An O atom (bonded to 1 In and 2 Zn; to 2 In and 2 Zn without the defect; 3.48 Å from the defect) at interstitial H (charge -1; as a hydroxyl; nearest metals Zn at 2.3 Å, Zn at 2.4 Å, Zn at 2.5 Å, In at 2.8 Å and Zn at 3.0 Å) in a-In-Zn-O (cation ratio In:Zn = 1:2) was studied in HSE06 on r2SCAN geometries (remark: such values missed their lab check; a learned potential made the glass; metals trap two of the electrons, and in HSE06 such forms are almost never as stable as charge +1), where its ¹⁷O quadrupole coupling constant (C_Q) equals 3.70 MHz.

Within r2SCAN+rVV10, MeCHO adsorbed on Ru(0001), with a full layer of H in fcc hollows (coverage 0.99 per nm², intact) (remark: not checked against measurements; at best metastable, as a reacted form is lower in r2SCAN+rVV10) is found to have an adsorption energy, defined as E(adsorbate/surface) − E(surface) − E(free adsorbate) of -0.31 eV.

Within r2SCAN+rVV10, a C atom (bonded to 3 H and C; one of 3 alike) of gaseous tris(methylcyclopentadienyl)yttrium (Y(MeCp)3) (molecule in vacuo) is found to have a carbon–hydrogen bond length of 1.09 Å and a carbon–carbon bond length of 1.50 Å.

Within PBEsol on HSE06 geometries, a vacancy of O next to a vacancy of O in cubic Y2O3 in Ia-3 (charge +1, spin 1/2, about C2 symmetry, nucleus: Y with 5 O at 2.22 to 2.32 Å, 4.19 Å from the atom with the most spin, mean of 2 alike) is found to have an integrated spin magnetization in the atom's Voronoi volume of 0.110 electrons.

Within DFT (PBEsol), L12 Al3Li (r2SCAN-optimized geometry) is found to have a specific Sharvin conductance, (001) plane of 0.936 ×10¹⁵ S/m², a specific Sharvin conductance, (110) plane of 0.947 ×10¹⁵ S/m² and a specific Sharvin conductance, (111) plane of 0.921 ×10¹⁵ S/m².

Within PBEsol on HSE06 geometries, the gallium–vacancy complex (Ga_Zn–v_Zn) in IGZO in P2/m, No. 10 (Ga and Zn ordered in rows, charge 0, spin 1/2, about Cs symmetry, nucleus: In with 6 O at 2.12 to 2.22 Å, 2.22 Å from the atom with the most spin) (remark: this charge is never the stable one) is found to have a NQCC of ¹¹⁵In of 146 MHz and an integrated spin magnetization in the atom's Voronoi volume of -0.003 electrons.

Within scalar-relativistic MP2, an isolated pair of neutral V and Cs atoms (lowest electronic state found, spin-unrestricted) (remark: less sure, as one determinant describes the pair poorly; unlike r2SCAN's) is found to have a number of spin-up minus spin-down electrons with the atoms 2.4 Å apart of 4, a number of spin-up minus spin-down electrons with the atoms 2.6 Å apart of 4 and a number of spin-up minus spin-down electrons with the atoms 2.8 Å apart of 4.

Within CCSD(T)//ωB97X-D3(BJ), the gas-phase dissociative ionization e⁻ + MoF4(NH2) → MoF4 + NH2⁺ + 2 e⁻ (remark: not checked against measurements; some of this molecule's thresholds have a large triples correction) is found to have a reaction threshold energy from thermochemistry at 0 K of 14.20 eV.

Within HSE06 on r2SCAN+rVV10 geometries, layered hexagonal Al0.83Sc0.17N doped with 2.08 cat% Lu, held flat (relaxed lattice parameters and positions (zero stress), one Al39Sc8LuN48 SQS, no configurational averaging) (remark: not checked against measurements) is found to have a valence band edge relative to the wurtzite VBM, with levels aligned at the anions of 1.35 eV and a lowest unoccupied level relative to that of the wurtzite phase, aligned at the anions of -0.32 eV.

Within ωB97X-D3(BJ), gaseous GeMe2F2⁺ (doublet, cation of: difluorodimethylgermane) is found to have a maximum Hirshfeld spin on an individual methyl ligand of 0.64 and a spin population (Hirshfeld) of each fluorine atom of 0.04.

A Ga atom (bonded to 5 O; to 4 O without the defect; 2.90 Å from the defect) at an O vacancy (charge +2; the missing O was bonded to 3 Ga; nearest metals Ga at 1.9 Å, Ga at 2.0 Å, Ga at 2.1 Å, Ga at 2.7 Å and Ga at 2.9 Å) in am-Ga2O3 was studied in DFT (r2SCAN) (remark: not checked against measurements; a learned potential made the glass; without the cell's charged background, about 0.2 eV higher per unit of positive charge; with the core hole its sign may differ), where its initial-state chemical shift of the Ga 1s binding energy from its mean in the defect-free film equals -0.05 eV and its Ga 1s binding energy shift in the initial-state approximation, relative to the same atom without the defect equals -0.21 eV.

Within HSE06 ΔSCF on r2SCAN+rVV10 geometries, an O atom (in C5HF6O2, which has no bond to the surface; bonded to C; accepting an H bond from N; one of 2 alike) of reacted hexafluoroacetylacetone (enol) (split into C5HF6O2 (with no bond to the surface) and H (on N)) on β-Si3N4(0001) surface with 6.0 NH2 and 6.0 NH groups per nm² (θ = 0.67 nm⁻²) (remark: its lab check passed, but had no case like this; other products may be lower) is found to have an E_B(O 1s) (adsorbate-free surface E_vac = 0, calibrated to one experimental line) of 535.04 eV.

aluminum on Ni sites in the NiAl(110) / Si-terminated 3C-SiC(111) coincidence interface (antisite areal density 1/1.16 nm⁻², 10:14 coincidence-site supercell, twisted by 10.9°, with 1.4% and -0.6% strain on SiC) was studied in RPBE (remark: not checked against measurements; an idealized interface, with no sites tried inside the SiC), where its solute binding energy at the most stable site relative to a substitutional site in bulk NiAl, negative if bound equals -0.65 eV.

the gas-phase reaction SiCl3(CH2CH2CH3) + SiH3OH → SiCl2(OSiH3)(CH2CH2CH3) + HCl (second reactant: a molecular model of a lone silanol, in its smallest model; surface modeled: silica) was studied in ωB97M-V//ωB97X-D3(BJ), where its Eckart tunnelling factor κ at 100 °C for the highest TS equals 1, its Eckart tunnelling factor κ at 200 °C for the highest TS equals 1, its Eckart tunnelling factor κ at 300 °C for the highest TS equals 1 and its Eckart tunnelling factor κ at 400 °C for the highest TS equals 1.

YCu2Sn2 in P4/nmm, No. 129 (r2SCAN-optimized geometry) was studied in r2SCAN + Boltzmann transport with a constant mean free path (remark: not checked against measurements), where its Δρ_⊥/ρ_0 (orbital, averaged over three axes, Bλ = 100 T·nm) equals 4.5 %, its Δρ_⊥/ρ_0 (orbital, averaged over three axes, Bλ = 1000 T·nm) equals 73 %, its relative resistivity change from orbital motion in a longitudinal magnetic field, averaged over three axes at Bℓ = 100 T nm equals 2.8 % and its relative resistivity change from orbital motion in a longitudinal magnetic field, averaged over three axes at Bℓ = 1000 T nm equals 34 %.

Within r2SCAN+rVV10, Si(nPr)(OMe)3 adsorbed on α-cristobalite SiO2(101) with 4.9 single silanols per nm² (undissociated, 0.61 molecules/nm²) (remark: this method missed its lab check) is found to have an adsorption energy, defined as E(adsorbate/surface) − E(surface) − E(free adsorbate) of -1.14 eV.

An aluminum self-interstitial in titanium trialuminide in I4/mmm, No. 139 (TiAl3 prototype, Pearson symbol tI8) was studied in LAK + defect scattering theory (remark: not checked against measurements; a host atom left its site as it relaxed), where its orientationally averaged specific residual resistivity (dilute limit) equals 6.29 μΩ cm per at.%.

Within LC-ωPBE-D3(BJ)/SMD//B3LYP-D4, acid attack by H3O⁺ on the H-rich nitride or polysilazane model cluster SiH(NH2)2-NHSiH3 in water with hydrolysis of the Si–N bond (3 extra explicit H2O, [etchant] = 1 M, associative pathway) (remark: this method missed its lab check) is found to have a free energy of the adduct INT4 relative to the isolated reactants at 25 °C of -40.5 kJ mol⁻¹, a free energy ΔG of the fifth activated complex (3 hydrogen transfers) relative to the separate reactants at 25 °C of -19.7 kJ mol⁻¹, a Gibbs free energy of the fifth intermediate (adduct) relative to the separated reactants at 25 °C of -89.8 kJ mol⁻¹, a ΔG(isolated reactants → TS6) at 25 °C with the Si-N bond breaking in TS6 of -69.7 kJ mol⁻¹ and a ΔG of the product complex vs. separated reactants (25 °C) of -107.4 kJ mol⁻¹.

Within DFT-LDA, ilmenite PbZrO3 (no external stress) (remark: not checked against measurements; the ilmenite-type cell's phonons weren't tested) is found to have a total energy referenced to the perovskite polymorph of 282.0 meV per formula unit.

F on O's site next to a vacancy of O in HfZrO4 in Pc (polar orthorhombic phase, Hf and Zr in alternate (001) planes, charge 0, spin 1/2, on the O site with 2 Hf and 1 Zr at a mean 2.11 Å and the O site with 2 Hf and 2 Zr at a mean 2.19 Å, about C1 symmetry, nucleus: O with 2 Hf at 2.03 to 2.13 Å and 1 Zr at 2.17 Å, 5.0 Å from the atom with the most spin) was studied in hybrid DFT (HSE06), where its oxygen-17 hyperfine interaction tensor eigenvalue closest to zero equals -3.67 MHz, its ¹⁷O A-tensor eigenvalue of intermediate magnitude equals -3.72 MHz, its largest-magnitude principal value of the ¹⁷O hyperfine tensor equals -6.42 MHz and its core-polarisation term of the isotropic ¹⁷O HFCC equals 0.56 MHz.

Within DFT (r2SCAN), polar orthorhombic (Pca21) HfO2 with Y on 18.8% of the cation sites and compensating vacancies on 4.69% of the O sites (stress-free, one quasi-random Hf26Y6O61 cell, single domain, axis 1 the long one and 3 along the polarization as counted from fluorite) (remark: not checked against measurements; the polar phase is strongly distorted) is found to have an elastic constant C44 of 75 GPa, an elastic constant C55 of 61 GPa and an elastic constant C66 of 82 GPa.

Within ωB97M(2) with measured sublimation enthalpies, the reaction Rh(EtCp)(chd)(g) + 26 HCOOH(g) → Rh(s) + 39 CO(g) + 43/2 H2(g) + 13 H2O(g) (chd: 1,3-cyclohexadiene) (remark: the same calculation in ωB97M-V missed its lab check) is found to have a reaction enthalpy ΔH at T = 298 K of 23.88 eV.

Within transition-state theory with Eckart tunneling on r2SCAN-D4//ωB97X-D3(BJ), the gas-phase protolysis Rh(C2H4)2Cp + N2H4 → Rh(NH2NH)(C2H4)2 + CpH (remark: the same calculation in ωB97M-V missed its lab check on rates) is found to have a log₁₀ of the rate coefficient in cm³ molecule⁻¹ s⁻¹ at 100 °C in the high-pressure limit of -30.1, a log₁₀ of the rate coefficient in cm³ molecule⁻¹ s⁻¹ at 200 °C in the high-pressure limit of -26.9, a log₁₀ of the rate coefficient in cm³ molecule⁻¹ s⁻¹ at 300 °C in the high-pressure limit of -24.7 and a log₁₀ of the rate coefficient in cm³ molecule⁻¹ s⁻¹ at 400 °C in the high-pressure limit of -23.2.

Within DFT (PBEsol), gallium(III) nitride in P6_3mc, No. 186 (hexagonal wurtzite, tensile loading parallel to [10-11], cell otherwise free to deform) is found to have a true tensile stress at 1% strain of 2.46 GPa, a true tensile stress at 2.5% strain of 6.19 GPa, a true tensile stress at 5% strain of 12.4 GPa, a true tensile stress at 7.5% strain of 18.3 GPa, a true tensile stress at 10% strain of 23.8 GPa and a true tensile stress at 12.5% strain of 28.7 GPa.

gaseous GaCl2(dmp)⁺ (doublet, cation of: dichloro(3-dimethylaminopropyl)gallium) was studied in ωB97X-D3(BJ), where its ZPE correction equals 4.678 eV.

Within scalar-relativistic ωB97M-V, an isolated pair of neutral K and Y atoms (lowest electronic state found, relative to the separate atoms) (remark: not checked against measurements) is found to have an interaction energy at a separation of 0.6 Å of 788.1 eV, an interaction energy at a separation of 0.7 Å of 495.4 eV, an interaction energy at a separation of 0.8 Å of 321.1 eV, an interaction energy at a separation of 0.9 Å of 210.4 eV, an interaction energy at a separation of 1 Å of 140.0 eV and an interaction energy at a separation of 1.1 Å of 95.93 eV.

gaseous TiCl2(NH2) (name: amidodichlorotitanium) was studied in ωB97M-V//ωB97X-D3(BJ) (remark: not checked against measurements), where its vertical ionization energy equals 8.49 eV, its adiabatic ionisation potential (AIP) equals 8.26 eV, its EA_v equals 0.84 eV, its adiabatic electron affinity equals 1.32 eV and its vertical detachment energy of the anion equals 1.87 eV.

the third transition state in the aqueous cleavage of the Si-O bond of Si(OH)F2-OSiH3 (a cluster model of SiO2) by F⁻ (3 further explicit waters, etchant at 1 mol/L, associative path; at this point: 2 H transfers) was studied in ωB97M-V/SMD//B3LYP-D4, where its Wiberg index of the scissile Si–O bond to the leaving group equals 0.43, its IAO charge on the central Si atom equals 1.92 e and its IAO partial charge of the leaving oxygen atom equals -0.93 e.

B bound to a monovacancy in titanium in P6_3/mmc, No. 194 (B coordinated by 12 Ti) was studied in PBEsol on rescaled r2SCAN geometries (remark: not checked against measurements), where its E_b of interstitial B to the vacancy (no ZPE, E_b > 0 for attraction) equals 1.34 eV and its energy released when the vacancy captures an interstitial B atom (positive if exothermic, with r²SCAN zero-point correction) equals 1.41 eV.

an excess hydrogen atom in a-Ta2N (single cell, highest saddle point on the lowest-barrier percolation path, Ta neighbors at 1.80, 1.89 and 1.94 Å) was studied in DFT (r2SCAN) (remark: a learned potential made the glass), where its QTAIM charge on H equals -0.63 e, its approximate partial molar volume of hydrogen (per atom) equals 1.5 Å3 and its maximum host-atom displacement d_max (found for tantalum) equals 0.15 Å.

Within rev-vdW-DF2//r2SCAN+rVV10, the reaction Ti(NMe2)4 → C8H23N4Ti* + H* (by C-H scission; Ti(NMe2)4 = tetrakis(dimethylamido)titanium) on clean W(110) (1.13 nm² surface unit cell) (remark: r2SCAN+rVV10 missed its lab check on barriers) is found to have an activation energy from the adsorbed state of 0.35 eV and an E_TS relative to the separated reactants of -2.94 eV.

Within r2SCAN+rVV10, the polar AbA BcB configuration of parallel bilayer MoS2 (biaxial strain of -4%, stacking sequence read from the bottom up, capital letters denote anions) (remark: not checked against measurements) is found to have an interlayer spacing d (between the facing atomic planes) of 3.173 Å, a Δφ (electrostatic potential in vacuum, above minus below) of -41.4 mV, an interlayer shear mode of rigid layers of 19.9 cm^-1, an interlayer breathing frequency ω_LB in the rigid-layer model of 35.1 cm^-1, an energy difference between the two topmost valence bands at K of 44 meV and a ΔV (electrostatic potential averaged over atomic sites, top layer − bottom layer) of -39.5 mV.